According to r2SCAN+rVV10, the etch step (*Si)SiH3 + HF(g) + H2O(g) → *SiH + H2O(g) + SiH3F(g) (HF breaking the last Si-Si back bond, with H2O as the proton's relay) on slab of Si(111) whose top-layer atoms are each capped with one H (cell area 1.15 nm²) has a Si-F distance at the transition state (a bond that the reaction forms) of 1.72 Å, a O-H distance at the transition state (a bond that the reaction forms) of 1.05 Å, a Si-H distance at the transition state (a bond that the reaction forms) of 3.73 Å, a scissile F–H bond length in the transition structure of 1.39 Å, a scissile O–H bond length in the transition structure of 1.01 Å and a TS bond distance of the Si–Si bond cleaved in the reaction of 2.71 Å.